Calculated properties

crystal; symmetry; method; result
Ba2Rh3InSn4; P-4m2; r2SCAN meta-GGA; "wavelength at the reflectance minimum 700 nm; reflectance at the dip 55 %"
TlBiP2Se6; P21/c; r2SCAN+rVV10; "n-type DOS effective mass 2.0 m₀; conduction-band effective DOS at room temperature 7.4e+19 per cm³; ΔE to next CB 0.05 eV; m_h 1.0 m₀; density-of-states mass m_d* for holes 1.8 m₀; valence band effective density of states N_v at room temperature 6e+19 per cm³"
PbMgHg2F8; P2/m; r2SCAN meta-GGA; VB1–VB2 splitting 0.48 eV
AsP2BrO8; C2/m; r2SCAN meta-GGA; "hole effective mass along a direction 19° from [101] 3.1 m₀; hole effective mass along [010] 3.9 m₀; hole effective mass along a direction 14° from [10−1] 19 m₀"